Calculated properties

Compound & Symmetry & Case & Method & Remark & Result \\
\hline
ScNbSe2Te2 & P-6m2 & - & r2SCAN+D3(BJ) & - & theoretical density 5.893 g/cm³; mean NN distance 2.740 Å; lattice parameter a 3.794 Å; c-axis length 12.46 Å; mean distance between the scandium site and the 6 closest atoms 2.665 Å \\
Be12Ta & I4/mmm & - & PET-OMAD-S (machine-learned potential) & - & heat of formation -0.14 eV/atom \\
tetragonal ordered In0.5Al0.5Sb & P-4m2 & - & RPBE+D3 & without LO-TO splitting & highest-frequency Γ mode without LO–TO splitting 307 1/cm \\
ordered ZrS1.5Se0.5 & - & freestanding sheet & PBEsol+SOC & doubtful: it includes the strain energy of another functional's geometry & heat of formation -1.50 eV/atom \\
tetragonal Ba2ZrTiO6 & P4/mmm & (001) biaxial strain, ε = +2% & DFT-PBE & - & lattice parameter a 5.947 Å; c-axis length 4.110 Å; theoretical density 5.823 g/cm³; mean NN distance 2.225 Å; shortest Zr–neighbor distance in the first coordination shell 2.055 Å; distance from zirconium to the furthest atom in its first coordination sphere 2.165 Å \\
trigonal Sn2GeC & P3m1 & - & PET-OMAD-S (machine-learned potential) & - & elastic stiffness constant C44 32.64 GPa; Poisson's ratio (Voigt–Reuss–Hill average) 0.311; empirically estimated Vickers hardness 4.752 GPa; polycrystalline longitudinal elastic wave velocity vl 4.304 km/s; transverse wave speed cT in a polycrystalline solid 2.255 km/s; Debye temperature (elastic) 269.6 K \\
orthorhombic Ba3ZrTiSnO9 & Amm2 & - & DFT-PBE & - & lattice parameter a 4.175 Å; length of lattice vector b 5.859 Å; c-axis length 17.58 Å; theoretical density 6.285 g/cm³; mean NN distance 2.207 Å \\
orthorhombic PHF2 & P212121 & - & r2SCAN+D3(BJ) & doubtful & me* 0.77 m_e \\
trigonal ordered Ge0.625Si0.375 & P3m1 & uniaxial strain ∥ [0001]: -2.4% & PET-OMat-S (machine-learned potential) & - & V/N 22.0 A^3/atom \\
SnSi4Ge11 & Pm & +1% biaxial strain in the (010) plane & GFN1-xTB (tight binding) & - & total energy per atom referenced to zero strain 1.869 meV atom⁻¹; average in-plane normal stress (+ tensile, − compressive) 1.251 GPa \\
trigonal SrCd2As2 & P-3m1 & (0001) in-plane biaxial strain of +2.4%, no out-of-plane cell relaxation & HSE06@PBE & - & calculated electronic band gap 0.64 eV \\
orthorhombic NbPt2 & Immm & - & DFT-PBEsol & - & heat of formation -0.74 eV/atom \\
trigonal InGa2N3 & P3m1 & - & GW (G₀W₀@PBE) & - & calculated smallest direct gap 1.226 eV \\
monoclinic ordered Mg0.75Hg0.25O & Cm & - & DFT (LDA) & - & V/N 12.9 A^3/atom \\
rhombohedral Fe4Co3 & R3 & under an applied pressure of 10 GPa & DFT-PBE & - & lattice parameter a 6.583 Å; c-axis length 6.088 Å; theoretical density 8.725 g/cm³; mean NN distance 2.458 Å \\
monoclinic ordered Ga0.625Al0.375N & Cm & - & DFT-PBE & - & calculated electronic band gap 2.68 eV \\
Heusler LiPd2Ge & - & - & DFT (LDA) & - & density of electronic states g(E) within roughly 0.2 eV on either side of the Fermi level 0.458 states/eV per atom; average Fermi velocity 6.966 10⁵ m/s \\
trigonal Co3ZnSi5 & P3m1 & (0001) biaxial strain, ε = +2.4% & DFT-PBE & - & average in-plane normal stress (+ tensile, − compressive) 5.202 GPa \\
trigonal Hg3STe2 & P-3m1 & cell parameters taken from Cd3STe2 & DFT-PBEsol & - & calculated electronic band gap 0.00 eV \\
cubic KCaHfNbO6 & F-43m & - & MACE-MPA-0 (machine-learned potential) & without LO-TO splitting & highest-frequency Γ mode without LO–TO splitting 860 1/cm \\
tetragonal tungstic oxide (WO3) & P4/nmm & - & PET-OMAD-S (machine-learned potential) & - & Voigt–Reuss–Hill shear modulus 94.80 GPa; aggregate Young's modulus Y (VRH) 240.5 GPa; elastic stiffness constant C11 332.9 GPa; elastic stiffness constant C12 195.0 GPa; elastic stiffness constant C13 92.73 GPa; elastic stiffness constant C33 214.8 GPa \\
L11 NiCu & R-3m & - & WC & doubtful: it includes the strain energy of another functional's geometry & energy difference ΔE with respect to the P4/mmm phase -37.48 meV atom⁻¹ \\
Hf2CN & R-3m & - & DFT-PBE & doubtful & heat of formation -1.45 eV/atom \\
Sr3AlAs3 & Cmce & -4.5% uniaxial strain along [100] & DFT-r2SCAN & - & directional harmonic mean hole mass ⟨1/mh*⟩⁻¹ 0.510 m_e; total energy per atom referenced to zero strain 15.33 meV atom⁻¹; uniaxial stress (tension positive) -3.905 GPa \\